Calculated properties

| crystal | space group | system | method | remark | result |
|---|---|---|---|---|---|
| ScGeO | P4/nmm | Cl atom occupying an O lattice site, 1 in 8 | hybrid DFT (HSE06) | - | D(E) averaged from about 0.4 eV below to about 0.4 eV above EF 0.171 states/eV per atom |
| AgCu₈ | I4/mmm | Mg atom occupying an Ag lattice site, 1 in 5 | DFT (PBEsol) | - | substitution energy -0.70 eV |
| SrPd₃P | Pm | - | r2SCAN+rVV10 | - | D(E) averaged from about 0.4 eV below to about 0.4 eV above EF 0.371 states/eV per atom |
| In₂AlSb₃(010) surface | Imm2 | 20.3 Å film | DFT (PBEsol) | - | electron affinity 3.96 eV |
| Cd₄SnGeO₈ | F4̄3m | neutral Sn antisite on the Ge site, 56-atom cell | Hartree-Fock | - | calculated largest eigenvalue gap in the neighborhood of the Fermi level 10.66 eV; calculated E_gap (HOMO-LUMO) 10.66 eV |
| Po₂Bi₂Se | R3̄m | I atom occupying a Se lattice site, 1 in 7 | mTASK | - | calculated largest eigenvalue gap in the neighborhood of the Fermi level 0.475 eV; calculated E_gap (HOMO-LUMO) 0.000 eV |
| Cs2K2Na4Te3Se | Pm | - | DFT (PBEsol) | - | mixing enthalpy with respect to P21/m CsKNa₂Te₂ and P21/m CsKNa₂Se₂ 9.563 meV atom⁻¹ |
| LaYMg₂Cd₄ | P4/mmm | - | SevenNet-0 (machine-learned potential) | - | Debye temperature from elastic constants 164.8 K |
| SrCuMnGe₂(100) surface | I4̄m2 | 4.2 Å film | DFT (r2SCAN) | - | E_vac − EF 3.14 eV |
| Sc2Te3 | C2/m | (010) surface, 18.2 Å film | DFT (PBEsol) | - | surface energy 0.41 J/m² |
| MnPt₂Al₄(0001) surface | R3̄m | 13.5 Å film | DFT (r2SCAN) | - | magnetic moment 0.48 μB per atom |
| CrAl₈(001) surface | I4/mmm | 5.9 Å film | DFT (r2SCAN) | - | D(E) averaged from about 0.2 eV below to about 0.2 eV above EF 0.530 states/eV per atom; spin polarisation of the electronic states near the Fermi level -3.69 %; maximum local spin moment 3.782 Bohr magnetons |
| CuSiAsS(112̄0) surface | R3m | 9.4 Å film | PET-OMAD-S (machine-learned potential) | - | surface energy 0.59 J/m² |
| AuSn₂(001) surface | C2/c | 10.7 Å film | DFT (r2SCAN) | - | E_vac − EF 4.35 eV |
| Pd2Ni | Immm | - | hybrid DFT (HSE06) | - | calculated band gap 0.00 eV |
| FeCo₂Pt(100) surface | I4̄m2 | 7.2 Å film | BEEF-vdW | - | D(E) averaged from about 0.2 eV below to about 0.2 eV above EF 1.067 states/eV per atom; spin polarisation of the electronic states near the Fermi level -66.60 %; maximum local spin moment 3.010 Bohr magnetons |
| enargite Cu₃AsS₄ | - | Ir atom occupying an As lattice site, 1 in 4 | DFT (LDA) | doubtful: it includes the strain energy of another functional's geometry | substitution energy 0.38 eV |
| Bi₂Sb₂S₃Te₃ | Pm | - | PET-OMat-S+D3(BJ) (machine-learned potential) | - | Hill-averaged shear modulus GH 16.04 GPa; Young's modulus E in the Hill approximation 41.10 GPa; VRH Poisson's ratio 0.281 |
| Ta₂NbMoSe₈ | P6̄m2 | In atom occupying a Nb lattice site, 1 in 4 | rVV10 | - | substitution energy 3.20 eV |
| Fe2AgS3 | Cmce | N substituting for S (4-fold site), 1 in 12 | DFT (r2SCAN) | - | unit-cell parameter a 10.60 Å; b 6.289 Å; lattice constant c 12.46 Å; mean distance between the dopant and its 2 nearest neighbours 1.696 Å; atomic volume change ΔΩ/Ω0 -3.889 % |
| CaScAu4 | P4/mmm | (101) surface, 13.3 Å film | hybrid DFT (HSE06) | - | E_vac − EF 4.15 eV |
| SrNi2As2O8 | R-3 | Cl substituting for O (4-fold site), 1 in 32 | PBEsol+DMFT | - | maximum PM-phase persistent d-shell moment 1.872 Bohr magnetons; largest unscreened (instantaneous) d-shell local moment 1.907 Bohr magnetons |
| LaScAl₂ | Fm3̄m | - | DFT (r2SCAN) | - | unit-cell parameter a 7.193 Å |
| V8W5 | R-3m | - | DFT (r2SCAN) | - | D(E) averaged from about 0.4 eV below to about 0.4 eV above EF 0.811 states/eV per atom |